Computed values

Q: What does r2SCAN+rVV10 give for the etch step (*N)2(*NH)SiF + HF(g) → (*N)2SiF2···*NH2 (HF adding across the Si-N back bond (to *NH)) on β-Si3N4(0001) (F: 6.0 nm⁻², NH: 6.0 nm⁻²) (1.50 nm² cell)?
A: The ΔE_ZPE, adsorbed reactant to TS is -0.02 eV, the ZPE correction to the transition-state energy relative to the separated reactants is 0.04 eV, the ZPE correction to E_ads (before reaction) is 0.06 eV and the ZPE correction to ΔE_rxn (product relative to separated reactants) is 0.17 eV.

Q: What does r2SCAN+rVV10 give for the ligand transfer F* + BCl3 → Cl* + BFCl2, which hands Cl to the added Hf atom (originally bonded to 6 F) on HfF4(100) + 1 HfF4 unit (1.52 nm² cell)?
A: The ZPE(TS) − ZPE(adsorbed state) is -0.05 eV, the zero-point energy correction to the transition-state energy, relative to the separated reactants is 0.01 eV, the zero-point energy correction to the pre-reaction adsorption energy is 0.07 eV and the reaction ZPE change, ΔZPE_rxn (separated products minus separated reactants) is 0.02 eV.

Task: estimate the r2SCAN+rVV10 result for the etch step Br2(g) → Br (on a further H) + Br (on a further Si), with the surface's Si-Si and Si-H parted, which frees HBr (the first reaction of Br2 near the Si-Si back bond of (*Si)2SiBr2; once the site has reacted with 1 HBr) on Si(111) covered by 1 ML H (one per top Si atom) (1.15 nm² cell).
Answer: ZPE(TS) − ZPE(adsorbed state) 0.00 eV, zero-point energy correction to the transition-state energy, relative to the separated reactants 0.01 eV, zero-point energy correction to the pre-reaction adsorption energy 0.01 eV and ZPVE correction to ΔE_rxn (product relative to separated reactants) -0.05 eV

Q: What does r2SCAN+rVV10 give for the ligand transfer F* + AlCl(CH3)2 → CH3* + AlFCl(CH3), which hands CH3 to a top La atom (originally bonded to 9 F) on LaF3(0001) (1.33 nm² cell)?
A: The ZPE(TS) − ZPE(adsorbed state) is -0.03 eV, the zero-point energy correction to the transition-state energy, relative to the separated reactants is 0.02 eV, the zero-point energy correction to the pre-reaction adsorption energy is 0.06 eV and the reaction ZPE change, ΔZPE_rxn (separated products minus separated reactants) is -0.02 eV.

Q: What does r2SCAN+rVV10 give for the etch step (*Ge)2(*GeH)GeH + CF2(g) → (*Ge)2GeH-CF2-*GeH (CF2 inserting into the Ge-Ge dimer bond) on dimerized Ge(100)-(2×1) with one terminal Ge-H bond per dimer atom (1.28 nm² cell)?
A: The ΔE_ZPE, adsorbed reactant to TS is 0.02 eV, the ZPE correction to the transition-state energy relative to the separated reactants is 0.05 eV, the ZPE correction to E_ads (before reaction) is 0.03 eV and the ZPE correction to ΔE_rxn (product relative to separated reactants) is 0.09 eV.

Task: estimate the r2SCAN+rVV10 result for the reaction O-H* + (O)2MoF4* → (O)3MoF3* + HF (later ligand exchange; following O-H* + MoF6 → O-MoF5* + HF and then O-H* + O-MoF5* → (O)2MoF4* + HF; the grafted Mo is bonded to two O and one OH of the surface) on hydroxylated alpha-Al2O3 (0001) surface with 15.3 bridging OH groups per square nanometre (1.37 nm² cell).
Answer: zero-point correction to the activation barrier -0.12 eV and zero-point energy correction to the reaction energy to the separated products -0.13 eV

Q: What does r2SCAN+rVV10 give for the etch step *PtF4 + *F → PtF5(g) (the Pt is an adatom, and takes F from the terrace) on Pt(111) with 0.9 F per nm² on its terrace (1.07 nm² cell) (remark: its electronic state is in doubt)?
A: The change in activation energy on including zero-point energy, with the barrier taken from the path's initial configuration is -0.01 eV.

Q: What does r2SCAN+rVV10 give for the etch step (*O)3SiF + H2O(g) → (*O)2SiF(OH) + *OH (H2O breaking the Si-O back bond) on α-cristobalite SiO2(101) with 4.9 F per nm² (1.63 nm² cell)?
A: The ΔE_ZPE, adsorbed reactant to TS is -0.06 eV, the ZPE correction to the transition-state energy relative to the separated reactants is 0.00 eV, the ZPE correction to E_ads (before reaction) is 0.06 eV and the ZPE correction to ΔE_rxn (product relative to separated reactants) is 0.10 eV.